Simulation summary

Q: What does B2GP-PLYP-D3(BJ)//ωB97X-D3(BJ) give for the gas-phase dissociative ionization e⁻ + MoF5(NH2) → MoF4(NH2) + F⁺ + 2 e⁻ (remark: not checked against measurements)?
A: The 0 K thermochemical limit for the reaction is 20.65 eV.

Task: estimate the HSE06 hybrid DFT result for Sb at the Si position (SbSi) in beta-trisilicon tetranitride (in its lowest form at each charge) (remark: not checked against measurements).
Answer: lowest diagonal component of the elastic dipole tensor in its principal axes, for charge state -1 and a Fermi level at the valence band edge (positive if it swells the crystal) 6.1 eV, intermediate principal value of the elastic dipole tensor (positive = expansive) for charge state -1, Fermi level at the VBM 7.1 eV and most positive principal value of the elastic dipole tensor for charge state -1, Fermi level pinned at the VBM (positive for an expansive defect) 28.4 eV

Q: What does r2SCAN meta-GGA give for antipolar orthorhombic (Pbca) HfO2 with Ce on 6.25% of the cation sites (clamped to the polar phase's (111) plane at -2% biaxial strain, in its own lowest orientation, one quasi-random Hf30Ce2O64 cell) (remark: not checked against measurements)?
A: The shortest edge length of the pseudo-cubic unit cell is 5.008 Å, the intermediate-length cell edge in the pseudocubic setting is 5.053 Å and the length of the longest pseudocubic cell edge is 5.212 Å.

Q: What does transition-state theory on r²SCAN+rVV10 give for tetrakis(tert-butoxo)hafnium adsorbed on a full inhibitor layer of butanal (bound by butanal → C4H7O* + ½ H2; 4.0 per nm²) on bare W(110) (1.48 nm² cell) (remark: not checked against measurements; with estimated vibrations)?
A: The decadic logarithm of the molecular desorption rate constant in s⁻¹ at 150 °C is 12.8.